Calculated properties

We ran LAK on r²SCAN geometries on an O atom (bonded to 4 In; 2.61 Å from the defect) at two interstitial H from a split H2 (charge 0; as one H on metal and a hydroxyl; the metals nearest to either H are In at 1.9 Å, In at 2.4 Å, Ga at 2.4 Å, In at 2.5 Å and In at 2.9 Å) in amorphous In-Ga-O with In:Ga = 3:1 (remark: such values missed their lab check; a learned potential made the glass) and found that its ¹⁷O quadrupolar coupling constant C_Q is -1.69 MHz.
We ran r²SCAN on HSE06 geometries on the C–F complex (C(Al)–F(O)) in alpha-Al2O3 in R-3c (charge +3, spin 1/2, about C1 symmetry, nucleus: Al with 5 O at 1.80 to 1.92 Å, 1.9 Å from the atom with the most spin) (remark: the isotropic part lacks core polarization) and found that its a_iso(²⁷Al) is -17.1 MHz and its ²⁷Al dipolar hyperfine coupling b (A∥ = a_iso + 2b) is 0.89 MHz.
When the reaction Co(EtCp)2(g) + 5 CH3CH(CH3)OH(g) → Co(s) + 5 CH3C(CH3)O(g) + 7 C2H4(g) is calculated with RPBE//rev-vdW-DF2 (remark: this method missed its lab check, putting depositions too far uphill), the reaction energy without zero-point or thermal corrections is 3.36 eV, the reaction free energy ΔG(T = 200 °C, pi = 1 bar for each gas) is -2.50 eV, the reaction free energy ΔG(T = 300 °C, pi = 1 bar for each gas) is -3.57 eV and the reaction free energy ΔG(T = 400 °C, pi = 1 bar for each gas) is -4.63 eV.
We ran DD-PBE0 on HSE06 geometries on the Sn–Ti complex (Sn(Hf)–Ti(Hf)) in baddeleyite-type HfO2 (charge -1, spin 1/2, about C1 symmetry, nucleus: Hf with 7 O at 2.05 to 2.25 Å, 3.38 Å from the atom with the most spin) (remark: hardly checked against measurements for such a metal; the isotropic part lacks core polarization) and found that its isotropic component of the ¹⁷⁷Hf hyperfine tensor is 10.0 MHz and its ¹⁷⁷Hf dipolar HFC A_dip (A∥ = A_iso + 2A_dip) is -0.24 MHz.
We ran rev-vdW-DF2 on an ordered monolayer of the silanetriol C6H8O3Si (O-H* + R-Si(OH)3 → O-Si(OH)2R* + H2O, R = phenyl) on hydroxyl-covered m-ZrO2(-111) bearing 4.5 bridging OH/nm² (packing density 4.51 molecules/nm², 2 per supercell) (remark: this kind of calculation missed its lab check; such changes were mostly too negative; the silanes aren't cross-linked; includes a rearrangement of the surface) and found that its coating-induced work function change Δφ from the vacuum level shift under flat-band conditions is -0.37 eV.
When RP-structured Sr4Hf3O10 (single-domain (001) film, -2% epitaxial strain, P21/c phase, parent Ruddlesden-Popper axes a ≤ b, T = 0 K, fixed strain) is calculated with DFT (LDA) (remark: not checked against measurements; the Ruddlesden-Popper cell can't hold tilts that may lower it), the minimum principal static relative permittivity is 18.3, the intermediate principal value of the static permittivity tensor is 25.3 and the static dielectric constant εs (largest principal component) is 35.6.
We ran rev-vdW-DF2//r²SCAN+rVV10 on the removal of one surface atom as CI4(g) on 4H-SiC(0001), with one H on each top Si atom, after replacing 12.2 H per nm² by I (0.98 nm² cell) (remark: not checked against measurements; a rebuilt layer, which a real surface needn't reach; an upper bound; on the hexagonally stacked one of this polytype's two terraces) and found that its ΔE_rem (minimum over sites found, any ligands supplied by the surface) is 3.92 eV.
We ran TASK on near-interfacial V_O in an amorphous HfO2/Al2O3 bilayer, both layers amorphous (0.1 Å from interface 1 in a-Al2O3, coordinated by 1 Al and 2 Hf) (remark: one site in one model; shallow levels aren't counted; the defect moves or rebonds away from this site; a lower structure may be missing) and found that its energetically favored charge state with the Fermi level at the top of the valence band of amorphous HfO2 is 2 e and its defect charge state with the Fermi level at the conduction band edge of amorphous HfO2 is -2 e.
When a Ga atom (neighbours O at 1.86, 1.88 and 1.89 Å; H at 1.56 Å; nearest metal Ga at 3.03 Å; 1.56 Å from the defect) at an O vacancy holding one H (charge -1; as H on metal; the missing O was bonded to 2 Ga and 1 Zn; nearest metals Ga at 1.7 Å, Ga at 2.0 Å, Zn at 2.2 Å, Ga at 3.6 Å and Ga at 3.6 Å) in amorphous Ga-Zn-O with Ga:Zn = 1:1 is calculated with LAK ΔSCF on r²SCAN geometries (remark: not checked against measurements; a learned potential made the glass; metals trap two of the electrons; without the cell's charged background, about 0.2 eV higher per unit of positive charge), the gallium 2p core-level binding energy minus its mean value in the film without defects is -0.19 eV.
When the reaction HF + [SiF3(BH3)]⁻ → SiF4 + [BH4]⁻ in aqueous solution (1 M undissociated species in pure water, implicit solvent only) is calculated with ωB97M-V/C-PCM//B3LYP-D4 (remark: checked against only a few measurements; continuum solvation is poor at so high a charge), the change in Gibbs energy on reaction at 25 °C is -55.0 kJ mol⁻¹.
We ran rev-vdW-DF2 on a SiH2I adsorbate on Si-terminated NbSi2(10-12) bearing 6.5 Br atoms nm⁻² (A = 1.53 nm²) (remark: this method missed its lab check on clean surfaces; the surface itself rearranges; the layer rearranges into a higher form than its reference, and a lower one may exist) and found that its formation energy E_f with respect to gaseous SiH4, HI and H2 is -0.60 eV.
When Ge(GeH3)2(OH)-GeH3 + H2O + H3O⁺ in water, Ge-Ge bond cleavage by acid hydrolysis (cluster model of germanium) (3 additional explicit water molecules, 1 M etchant, direct pathway without adduct formation) is calculated with ωB97M-V/C-PCM//B3LYP-D4 (remark: this method missed its lab check; probably too high, as the hydronium must stay beside the bond), the free energy of the pre-reaction complex with respect to the isolated reactants at 25 °C is 25.4 kJ mol⁻¹, the G_rel(TS) referenced to separated reactants, Ge-O bond making, Ge-Ge bond breaking plus H transfer, 25 °C is 184.7 kJ mol⁻¹ and the ΔG of the product complex vs. separated reactants (25 °C) is 34.0 kJ mol⁻¹.
When cleavage along the (0001) plane of hexagonal BeO in P6_3mc (wurtzite, cleaved between planes 1.65 Å apart, Be-terminated on one face and O-terminated on the other) is calculated with DFT (r2SCAN), the largest local moment μ_max for a cleavage gap opened by 2.6 Å without relaxation is 0.28 μ_B and the largest local moment μ_max for a cleavage gap opened by 3.6 Å without relaxation is 0.32 μ_B.
When N2O* → N2* + O* on Mo(110) precovered with 8.9 Cl/nm² (A = 1.12 nm²) is calculated with harmonic transition-state theory on rev-vdW-DF2 (remark: this method missed its lab check on clean surfaces' barriers; the barrier may be far too high, as the path may not begin at the reactant's lowest pose; the layer rearranges into a higher form than its reference, and a lower one may exist), the common logarithm of the reaction probability per surface collision from the gas phase at 300 °C, layer blocking not included is 0.0.
When a Co atom (in a molecule with no bond to the surface; bonded to 5 C and Co; one of 2 alike) of intact adsorbed dicobalt hexacarbonyl tert-butylacetylene on SiO2(101) (α-cristobalite, single SiOH: 4.9 nm⁻²) (adsorbate coverage of 0.61 per nm²) is calculated with r²SCAN+rVV10, the smallest bond length d(Co–C) is 1.74 Å, the max. Co-C bond distance is 1.97 Å, the length of the Co–Co bond is 2.45 Å and the height relative to the topmost heavy atom of the surface before adsorption is 2.6 Å.
We ran transition-state theory on r²SCAN+rVV10 on one CO molecule in TiSi2O6 (amorphous) (at one cell's bottleneck, in a ring of 1 Ti, 7 Si and 8 O atoms, centred 1.7 Å from the nearest atom of the undisturbed glass, closest contact O to O 2.58 Å) (remark: not checked against measurements; a learned potential made the glass; uncertain by an order of magnitude or more; a real film may be far more permeable) and found that its decimal logarithm of the permeability P (mol m⁻¹ s⁻¹ Pa⁻¹) of that simulation cell in the dilute-gas limit at 25 °C is -30.9, its decimal logarithm of the permeability P (mol m⁻¹ s⁻¹ Pa⁻¹) of that simulation cell in the dilute-gas limit at 200 °C is -25.3, its decimal logarithm of the permeability P (mol m⁻¹ s⁻¹ Pa⁻¹) of that simulation cell in the dilute-gas limit at 400 °C is -22.4 and its decimal logarithm of the permeability P (mol m⁻¹ s⁻¹ Pa⁻¹) of that simulation cell in the dilute-gas limit at 900 °C is -19.3.
We ran DFT (r2SCAN) on an O atom (bonded to 3 In; to 4 In without the defect; 3.67 Å from the defect) at interstitial H (charge -1; as a hydroxyl; nearest metals Ga at 2.4 Å, In at 2.7 Å, In at 2.7 Å, In at 2.9 Å and In at 3.1 Å) in In-Ga-Zn oxide (amorphous, 4:1:1 metal atomic ratio) (remark: not checked against measurements; a learned potential made the glass; metals trap two of the electrons, and in HSE06 such forms are almost never as stable as charge +1; includes a lasting rearrangement of the glass; without the cell's charged background, about 0.2 eV higher per unit of positive charge; with the core hole its sign may differ) and found that its initial-state oxygen 1s core-electron binding energy minus its mean value in the film without defects is 0.33 eV and its initial-state chemical shift of the O 1s XPS binding energy from the same atom's defect-free value is -0.13 eV.
We ran CCSD(T) with measured sublimation enthalpies on the reaction Ru(tmm)(CO)3(g) + 6 O2(g) → Ru(s) + 5 CO2(g) + 2 CO(g) + 3 H2O(g) (tmm: trimethylenemethane) and found that its ΔH_rxn(298 K) is -25.98 eV.
We ran DFT (r2SCAN) on an O atom (bonded to 4 In; 3.91 Å from the defect) at an O vacancy (charge 0; the missing O was bonded to 1 In and 2 Zn; nearest metals Zn at 1.7 Å, In at 1.8 Å, Zn at 2.4 Å, In at 3.5 Å and In at 3.5 Å) in amorphous In-Zn-O with In:Zn = 2:1 (remark: such values missed their lab check; a learned potential made the glass; includes a lasting rearrangement of the glass; the sign means little, as η is near 1) and found that its ¹⁷O quadrupolar coupling constant C_Q is 2.41 MHz and its ηQ is 0.99.
We ran LC-ωPBE-D3(BJ)/SMD//B3LYP-D4 with no outer waters on the aqueous conversion of [Mn(C6H5O7)(H2O)3] (octahedral, quintet, ligand bound by 1 alcohol O and 2 carboxyl O, protonated at carboxyl O) to [Mn(C6H6O7)(OH)(H2O)2] (octahedral, quintet, ligand bound by 1 alcohol OH and 2 carboxyl O, protonated at carboxyl O and coordinated alcohol O) (balanced by liquid water; ligand, in any protonation state: citrate) (remark: not checked against measurements) and found that its ΔG⦵ at 25 °C is 1.0 kJ mol⁻¹.
When layered hexagonal (held flat) Zn0.67Mg0.33O with Sr on 16.7% of the cation sites (stress-free, one quasi-random Zn24Mg16Sr8O48 cell) is calculated with r²SCAN+rVV10, the volume per cation site is 24.79 Å^3 and the c/a is 1.265.
When hafnium diffusion along the Σ5 (210)[001] symmetric tilt grain boundary in fcc rhodium is calculated with DFT-PBEsol (remark: the same calculation in r2SCAN missed its lab check; may depend on the cell's width), the sum of migration energy along [001] and any defect formation energy is 2.47 eV, the change in diffusion activation energy from bulk to boundary (direction of lowest activation energy) is -1.40 eV and the activation energy of the triple product sδD_gb minus that of bulk diffusion (easiest direction) is -2.00 eV.
When HF-induced splitting of TaO(OH)2-OTaO(OH)2 (Ta2O5 model cluster) at its Ta–O bond under aqueous conditions (4 extra explicit H2O, [etchant] = 1 M, incoming ligand coordinates to the metal first) is calculated with LC-ωPBE-D3(BJ)/SMD//B3LYP-D4 (remark: this method missed its lab check; the change with temperature is unreliable; the vibrations don't confirm a saddle; the metal has fewer neighbors than in many solids, so may react far more easily than its film; the metal may hold too few waters; ωB97M-V's barriers on metals are below measured ones; forms with a further bridge, which can be much lower, were left out), the log10 of the reaction rate per bond in 1/s from the Eyring equation at 80 °C with 1 M etchant is 2.8.
When antipolar orthorhombic (Pbca) HfO2 with Be on 3.12% of the cation sites and compensating vacancies on 1.56% of the O sites (clamped to the polar phase's (001) plane at -2% biaxial strain, in its own lowest orientation, one quasi-random Hf31BeO63 cell) is calculated with DFT (LDA) (remark: not checked against measurements), the shortest lattice parameter of the pseudocubic cell is 4.892 Å, the pseudocubic lattice parameter bpc, with apc ≤ bpc ≤ cpc is 5.078 Å and the pseudocubic long-axis length is 5.170 Å.
We ran r²SCAN+rVV10 on Ca_ad on free-standing ML 2H-WSe2 (remark: such values missed their lab check) and found that its charge-state transition level (+/2+) referenced to the VBM is 0.12 eV, its charge-state transition level (+/2+) under the CBM is 1.58 eV, its (+2/+1) charge transition level relative to the vacuum level is -5.23 eV, its charge-state transition level (0/+) referenced to the VBM is 1.25 eV, its charge-state transition level (0/+) under the CBM is 0.46 eV and its (+1/0) charge transition level relative to the vacuum level is -4.10 eV.
When gaseous Zr(NCO)4 (name: tetrakis(isocyanato)zirconium) is calculated with binary-encounter-Bethe (BEB) theory on G0W0 levels//ωB97X-D3(BJ) (remark: not checked against measurements), the maximum total EI cross section is 21.9 Å² and the E(σ_max) for electron-impact ionization is 91 eV.
We ran r²SCAN+rVV10//rev-vdW-DF2 on the reaction Mo((CH3)3CN)2(N(CH3)2)2* → Mo(CH3C(CH2)(CH3)N)((CH3)3CN)(N(CH3)2)2* + H* on Si-terminated Mo3Si(110) (remark: this method puts whole depositions too far uphill) and found that its energy change of the surface reaction, each species adsorbed on its own is 0.00 eV.
We ran r²SCAN+rVV10 on the reaction O-SnBr3* + H2O → O-SnBr2(OH)* + HBr (co-reactant's ligand exchange; following O-H* + SnBr4 → O-SnBr3* + HBr; the grafted Sn is bonded to one O and one OH of the surface) on hydroxylated rutile SnO2(110) with 4.7 terminal OH and 4.7 μ-OH per nm² (surface supercell of 1.29 nm²) (remark: this method missed its lab check on barriers; sensitive to the slab's thickness) and found that its ΔE‡ (from the adsorbed state) is 0.90 eV, its transition state energy with respect to the isolated reactants is 0.19 eV, its reverse reaction barrier relative to the adsorbed product state is 0.04 eV and its ΔE‡_overall, largest rise from any state to a subsequent one, desorption step included is 1.17 eV.
When RP-structured Ca5Ti4O13 (SG Cmc21, stress = 0, ideal RP axes a ≤ b) is calculated with r²SCAN+rVV10 (remark: not checked against measurements), the average cation–anion–cation bond angle between linked octahedra is 155.2 ° and the maximum deviation of the cell angles from 90° is 0.7 °.
We ran hybrid DFT (HSE06) on an intact Si-Si bond near the interface of SiO2 atop strain-relaxed Si0.5Ge0.5(001) (0.7 Å into the Si0.5Ge0.5 from interface 2, at a site bonded to 1 Ge + 1 O + 2 Si) (remark: one site in one model) and found that its integrated spin density in charge state 0 is 0.00 μ_B and its shortest distance across the site, Si-Si (charge state 0) is 2.44 Å.
When the gas-phase reaction [AlMe2(SMe)]2 → 2 AlMe2(SMe) is calculated with a collision-limit estimate on ωB97M(2)//PBE0-D3(BJ) (remark: not checked against measurements), the log10 of the upper limit to the high-pressure-limit rate constant (s⁻¹) at 200 °C is 1.6, the log10 of the upper limit to the high-pressure-limit rate constant (s⁻¹) at 300 °C is 4.9 and the log10 of the upper limit to the high-pressure-limit rate constant (s⁻¹) at 400 °C is 7.1.
When the reaction Ta(CH3O)2(NH2)* → Ta(CH3O)2* + NH2* on N-terminated ε-TaN(10-11) is calculated with harmonic transition-state theory on r²SCAN+rVV10//rev-vdW-DF2 (remark: the same calculation in rev-vdW-DF2 missed its lab check on barriers), the log10 of the forward rate constant in s⁻¹ at 200 °C is 6.9, the log10 of the forward rate constant in s⁻¹ at 300 °C is 8.2, the log10 of the forward rate constant in s⁻¹ at 400 °C is 9.1 and the log₁₀(k_−1/s⁻¹), reverse step, per site with θ = 1 for each reacting adsorbate, T = 300 °C is 3.3.